{"compound": "monoclinic P₂SeS₂", "space_group": "Cm", "method": "r2SCAN+rVV10", "density [g/cc]": 2.62, "energy above the convex hull of competing phases [meV/atom]": 68, "cohesive energy (E_coh) [eV atom⁻¹]": 3.29}
{"compound": "LiTiF4", "space_group": "I41md", "system": "transition: Néel", "method": "r2SCAN linear response", "Curie-Weiss temperature from linear response [K]": 48}
{"compound": "trigonal K₂FeO₃F", "space_group": "P3̄m1", "method": "DFT (r2SCAN)", "remark": "the magnetic order is undecided", "largest atomic magnetic moment [Bohr magnetons]": 2.07, "volume magnetization μ0M [T]": 0.00, "magnetic energy difference ΔE = E_other − EFM (lowest-energy other order) [meV per magnetic atom]": 0.0}
{"compound": "monoclinic La₂HgMnO₆", "space_group": "P2₁/c", "method": "DFT (PBE)", "E_form [eV atom⁻¹]": -2.28}
{"compound": "CrVO4-type InPO₄", "space_group": "Cmcm", "method": "r2SCAN0", "computed E_gap [eV]": 5.86, "measured": "band gap 4.5 eV (orthorhombic)"}
{"compound": "gamma-CuBr", "space_group": "F-43m", "method": "AFQMC on cohesion (against r2SCAN+rVV10)", "AFQMC correction to the cohesive energy [eV atom⁻¹]": -0.11}
{"compound": "monoclinic MnHfTaO₆", "space_group": "Pc", "method": "DFT (PBE)", "largest atomic magnetic moment [Bohr magnetons]": 3.19, "volume magnetization μ0M [T]": 0.00, "magnetic energy difference ΔE = E_other − EFM (lowest-energy other order) [meV per magnetic atom]": -1.8}
{"compound": "Os6GaB3", "space_group": "P63/mmc", "method": "DFT (r2SCAN)", "magnetic moment per atom [μB per atom]": 0.00}
{"compound": "triclinic CrTaO₂(OH)₄", "space_group": "P1", "method": "DFT (r2SCAN)", "bulk modulus K [GPa]": 61}
{"compound": "Cs2PtBi2", "space_group": "Cmcm", "method": "DFT (PBE)", "density [g/cc]": 6.71, "cohesive energy (E_coh) [eV atom⁻¹]": 2.78}
{"compound": "cubic Ba₂OsH₆", "space_group": "Fm3̄m", "method": "DFT (r2SCAN)", "density [g/cc]": 5.98, "cohesive energy (E_coh) [eV atom⁻¹]": 3.56}
{"compound": "monoclinic CdZn₂V₆O₁₂", "space_group": "C2/c", "method": "r2SCAN+U", "largest atomic magnetic moment [Bohr magnetons]": 1.51, "volume magnetization μ0M [T]": 0.00, "magnetic energy difference ΔE = E_other − EFM (lowest-energy other order) [meV per magnetic atom]": -19}
{"compound": "cubic LuPaRh₂", "space_group": "Fm3̄m", "method": "DFT (r2SCAN)", "computed E_gap [eV]": 0.00}
{"compound": "PrRe4Si2", "space_group": "Cmmm", "method": "DFT (PBE)", "mean atomic volume [Å³/atom]": 17.3}
{"compound": "Ba4Cu2InVO10", "space_group": "Fmm2", "method": "hybrid DFT (HSE06)", "computed smallest direct gap [eV]": 2.50}
{"compound": "monoclinic Mn₄Ni₃Cu₃Si₂", "space_group": "C2/m", "method": "DFT (r2SCAN)", "E_form [eV atom⁻¹]": -0.33}
{"compound": "rhombohedral SiHS", "space_group": "R3̄", "method": "hybrid DFT (HSE06)", "computed E_gap [eV]": 4.04}
{"compound": "tetragonal CsCaP", "space_group": "P4/nmm", "method": "DFT (PBE)", "E_form [eV atom⁻¹]": -0.82}
{"compound": "CsFeSe2", "space_group": "C2/c", "method": "r2SCAN+rVV10", "E_form [eV atom⁻¹]": -0.83}
{"compound": "orthorhombic Rb₂Zn₃S₄", "space_group": "Ibam", "method": "hybrid DFT (HSE06)", "computed smallest direct gap [eV]": 3.74, "density [g/cc]": 3.72, "energy above the convex hull of competing phases [meV/atom]": -21}
{"compound": "FeSb", "space_group": "P63/mmc", "method": "DFT (PBE)", "E_form [eV atom⁻¹]": 0.01, "measured": "formation enthalpy -10 kJ/mol, or -0.0518 eV/atom (298 K)"}
{"compound": "orthorhombic MgThO₃", "space_group": "Pnma", "system": "NSP calculation", "method": "r2SCAN+U", "bulk modulus K [GPa]": 150}
{"compound": "orthorhombic WICl₂", "space_group": "Amm2", "method": "hybrid DFT (HSE06)", "largest atomic magnetic moment [Bohr magnetons]": 1.40, "volume magnetization μ0M [T]": 0.00, "magnetic energy difference ΔE = E_other − EFM (lowest-energy other order) [meV per magnetic atom]": -94}
{"compound": "monoclinic LiGaI₄", "space_group": "P2₁/c", "method": "HSE06+D3", "computed E_gap [eV]": 3.29}